First-principles data

## orthorhombic palladium diselenide(100), 15.8 Å thin film
PET-MAD-S 1.6 (machine-learned potential) results
surface energy γ: 0.26 J/m²

## ordered FeS$_{0.5}$Se$_{0.5}$ in #99, isolated sheet, N = 3 layers
rev-vdW-DF2 results
remark: doubtful
N(E) within ~0.2 eV of E$_F$: 0.621 states/eV per atom